DFT results

ScInAlN3 (Imm2, orthorhombic) (+2.4% uniaxial deformation along [001], cell otherwise fixed) was studied in GGA-PBEsol, where its mean electron mass equals 0.52 electron masses.
Within rigid-ion Morse (force field), Ba2ZrSnO6 (P4/mmm) (+3% biaxial strain in the (100) plane) is found to have an energy relative to the unstrained cell of 26.11 meV/atom and a mean in-plane stress, positive in tension of 9.003 GPa.
AgO (P4_2/mmc, tetragonal) (biaxially strained by -0.75% in the (001) plane) was studied in GGA-PBEsol, where its strain normal to the (001) plane equals 0.798 %.
Within PET-MAD-S 1.6 (machine-learned potential), WTeMo2O12 (Cm, monoclinic) (biaxially strained by -0.5% in the (001) plane) is found to have a volume of 13.8 Å³ per atom.
beta-Si3N4 (P6_3/m, hexagonal) (biaxially strained by +2.25% in the (11-20) plane) was studied in MACE-MPA-0 (machine-learned potential), where its energy relative to the unstrained cell equals 15.06 meV/atom and its mean in-plane stress, positive in tension equals 9.824 GPa.
Within PW91, ordered Sn0.5Ge0.5 (P6_3/mmc, hexagonal) (at a pressure of 6 GPa) (remark: doubtful: it includes the strain energy of another functional's geometry) is found to have an enthalpy relative to the zinc blende structure of -9.30 meV/atom.
Within MACE-MPA-0 (machine-learned potential), MoRe6Co (P-6m2, hexagonal) is found to have an elastic constant C44 of 68.41 GPa.
ZnIn6GeN8 (P3m1) was studied in GFN1-xTB (tight binding), where its volume equals 16.4 Å³ per atom.
TaP (I4_1md, tetragonal) (-1.6% axial strain in the [100] direction) was studied in r²SCAN, where its lattice constant c equals 11.47 Å, its density equals 11.23 g/cm³, its mean distance to the nearest neighbour equals 2.522 Å, its shortest distance from Ta to its first shell of neighbours equals 2.518 Å, its longest distance from Ta to its first shell of neighbours equals 2.529 Å and its mean transverse strain equals 0.510 %. Experiment gives unstrained TaP (I41md) a density of 11.1 g/cm³. Experiment gives unstrained TaP (NbAs type, I41md) a = 3.319, c = 11.341 Å.
Within GGA-PBEsol, Ga4AsPN2 (P-42m, tetragonal) is found to have an energy of formation of -0.21 eV per atom.
Within SevenNet-0 (machine-learned potential), BaSrTa2O6 (Fm-3m, cubic) is found to have an energy of formation of -2.90 eV per atom.
Within PET-OMat-S (machine-learned potential), InGaAlSb3 (P3m1, trigonal) is found to have a shear modulus (Hill average) of 22.53 GPa, a Young's modulus (Hill average) of 57.42 GPa, an elastic constant C11 of 75.33 GPa, an elastic constant C12 of 27.22 GPa, an elastic constant C13 of 23.07 GPa and an elastic constant C33 of 83.80 GPa.